First-principles data

| crystal | system | functional | remark | result |
|---|---|---|---|---|
| Si₀.₅Ge₀.₅(100)-(2×1), with one Cl on each dimer atom | etch step (*Ge)(*Si)SiCl2 + HCl(g) → (*Si)SiCl3 + *GeH (HCl breaking the Si-Ge back bond; once the site has reacted with 1 Cl2), periodic surface cell, 1.22 nm² in area | transition-state theory on HSE06-D3(BJ)//r2SCAN+rVV10 with a ωB97M-V cluster correction | r2SCAN+rVV10 missed its lab check on barriers; a lower path may exist; includes the strain of a crowded layer; one random arrangement of the alloy | log10 of the rate of crossing the barrier in s⁻¹ (from the gas at 1 Torr, per free site, 25 °C) -30.0; log10 of the rate of crossing the barrier in s⁻¹ (from the gas at 1 Torr, per free site, 250 °C) -16.2; log10 of the rate of crossing the barrier in s⁻¹ (from the gas at 1 Torr, per free site, 600 °C) -8.7; log10 of the rate constant of crossing the barrier in s⁻¹ (from the adsorbed state, 25 °C) -23.6; log10 of the rate constant of crossing the barrier in s⁻¹ (from the adsorbed state, 250 °C) -8.8 |
| α-cristobalite SiO2(101) with 4.9 single silanols per nm² | reaction O-MoCl4* + N2H4 → O-MoCl3(NHNH2)* + HCl (co-reactant's ligand exchange; following O-H* + MoCl5 → O-MoCl4* + HCl; the grafted Mo is bonded to one O of the surface), 1.63 nm² cell | transition-state theory on RPBE//r2SCAN+rVV10 | r2SCAN+rVV10 missed its lab check on barriers; a lower path may exist | log10 of the rate of crossing the barrier in s⁻¹ (from the gas at 1 Torr, per free site, 400 °C) -5.3; log10 of the rate constant of crossing the barrier in s⁻¹ (from the adsorbed state, 100 °C) -5.7; log10 of the rate constant of crossing the barrier in s⁻¹ (from the adsorbed state, 200 °C) -1.9; log10 of the rate constant of crossing the barrier in s⁻¹ (from the adsorbed state, 300 °C) 0.5; log10 of the rate constant of crossing the barrier in s⁻¹ (from the adsorbed state, 400 °C) 2.3 |
| H-covered Si(110) | reaction SnCl4(g) + H* → SnCl3* + HCl(g) (exchange with a surface group; the two bonds swap partners) at a surface Si atom, 1.25 nm² cell | transition-state theory on HSE06-D3(BJ)//r2SCAN+rVV10 with a ωB97M-V cluster correction | not checked against measurements | log10 of the rate of crossing the barrier in s⁻¹ (from the gas at 1 Torr, per free site, 400 °C) -11.2; log10 of the rate of crossing the barrier in s⁻¹ (from the gas at 1 Torr, per free site, 600 °C) -8.1; log10 of the rate of crossing the barrier in s⁻¹ (from the gas at 1 Torr, per free site, 800 °C) -6.1; log10 of the rate of crossing the barrier in s⁻¹ (from the gas at 1 Torr, per free site, 1000 °C) -4.7; log10 of the rate constant of crossing the barrier in s⁻¹ (from the adsorbed state, 400 °C) -2.9; log10 of the rate constant of crossing the barrier in s⁻¹ (from the adsorbed state, 600 °C) 0.7 |